DFT results

[ωB97M-V/C-PCM//B3LYP-D4] aqueous Ga(OH)F(H2O)-OGa(OH)2(H2O) + HF2⁻ reaction (Ga–O cleavage, Ga2O3 cluster model), explicit solvation by 3 further H2O, 1 mol dm⁻³ etchant, mechanism in which the metal first coordinates the new ligand (remark: this method missed its lab check; includes the metal's uptake of water; the metal may hold too few waters; forms with a further bridge, which can be much lower, were left out): ΔG(separated reactants → product complex) at 25 °C = -57.4 kJ mol⁻¹